Calculated properties

DFT (PBE) gives GaBP₂ (R3m) (+0.8% isotropic strain within the (0001) plane) a CBM effective mass of 0.33 m₀.

DFT (PBEsol) predicts that CaMgTi2O6 (Imm2) has a CBM effective mass of 0.89 m₀.

DFT (PBEsol) predicts that Ba₂Bi₂O₂Se₃ (C2/m) (ε_[010] = +1.5%, uniaxial) has a CBM effective mass of 0.32 m₀.

DFT (PBEsol) gives Na₅AgTe₃ (P-62m) a CBM effective mass of 0.17 m₀.

optB88-vdW predicts that WMoSe₂Te₂ (P3m1) (-1.5% isotropic strain within the (0001) plane) (remark: doubtful: the k-points may have missed a band edge, or a crossing of bands) has a CBM effective mass of 0.56 m₀.

DFT (PBE) predicts that Cu₂AlGaO₄ (P-3m1) has a CBM effective mass of 0.52 m₀.

DFT (r2SCAN) predicts that MgAl₂HfO₆ (P4/mmm) (remark: doubtful) has a CBM effective mass of 0.70 m₀.

GFN1-xTB (tight binding) gives Mo₂SSe₃ (P3m1) (remark: doubtful: it relaxed to a cell whose proportions differ from the given one's by over 8%) a CBM effective mass of 0.90 m₀.

r²SCAN+rVV10 gives Ge2BiAsTe5 (P3m1) a CBM effective mass of 0.11 m₀.

rSCAN predicts that CdZn₃O₄ (Amm2) has a CBM effective mass of 0.15 m₀.

Experiment gives unstrained ZnO (P63mc) an electron mass of 0.27 m_e (mean value). PW91 gives wurtzite ZnO (P63mc) (+2% uniaxial strain along [1-100]) a CBM effective mass of 0.16 m₀.

DFT (PBE) predicts that MgZnAl4O8 (Cm) has a CBM effective mass of 0.34 m₀.

DFT (PBEsol) predicts that CdMnSeTe (R3m) (ε_[0001] = +2%, uniaxial) (remark: not the ground state; doubtful: the gap is so narrow that the bands may be inverted) has a CBM effective mass of 0.72 m₀.

DFT (PBE) gives ZnGa2S2Se2 (C2) a CBM effective mass of 0.18 m₀.

DFT (PBE) gives GeSi5C6 (P31m) (+0.5% biaxial strain in the (10-10) plane) a CBM effective mass of 0.37 m₀.

DFT (PBEsol) gives KLaHf2O6 (Amm2) a CBM effective mass of 0.62 m₀.

DFT (PBEsol) predicts that thortveitite (Sc2Si2O7) (C2/m) (+2% biaxial strain in the (001) plane) (remark: doubtful: the differences between the cells may be largely numerical noise or rounding) has a CBM effective mass of 2.04 m₀.

SCAN gives Cs₂Pd₂PtS₄ (Fmmm) (remark: doubtful) a CBM effective mass of 1.41 m₀.

DFT (LDA) predicts that Mg₂Zn₃O₅ (Imm2) has a CBM effective mass of 0.25 m₀.

GFN1-xTB (tight binding) predicts that W₃MoS₈ (Pmm2) (+1.6% isotropic strain within the (010) plane) has a CBM effective mass of 0.72 m₀.

DFT (PBE) predicts that CdHgMg₃Se₅ (Imm2) has a CBM effective mass of 0.13 m₀.

vdW-DF-cx gives CaSc₂Si₂O₈ (P-3c1) a CBM effective mass of 0.52 m₀.

DFT (PBEsol) gives InBPSb (R3m) (at 3 GPa) a CBM effective mass of 0.30 m₀.

mBJ gives Y3Si6N11 (P4bm) (+2% uniaxial strain along [001]) a CBM effective mass of 0.95 m₀.

DFT (PBEsol) gives ScInN₂ (C2/m) (-0.75% isotropic strain within the (001) plane) a CBM effective mass of 0.43 m₀.

DFT (PBE) gives Cs₂CuInBr₆ (I4/mmm) (-0.75% isotropic strain within the (110) plane) a CBM effective mass of 1.01 m₀.

DFT (r2SCAN) predicts that MgPb₃O₄ (I4mm) has a CBM effective mass of 0.47 m₀.

MS2 gives B₂AlP₂As (P3m1) a CBM effective mass of 0.38 m₀.

PBE+D3(BJ) predicts that Mg2Cd2Se3Te (Cm) has a CBM effective mass of 0.14 m₀.

DFT (PBEsol) predicts that Pb₂Zn₂Se₂TeS (P3m1) has a CBM effective mass of 0.37 m₀.

PBE+D3(BJ) gives CdSn₂ZnO₄ (P4mm) (at 3 GPa) (remark: doubtful: the gap is so narrow that the bands may be inverted) a CBM effective mass of 0.51 m₀.

DFT (PBEsol) gives an isolated sheet of NiV₂O₆ (biaxial in-plane strain ε = +0.5%) (remark: doubtful) a CBM effective mass of 3.33 m₀.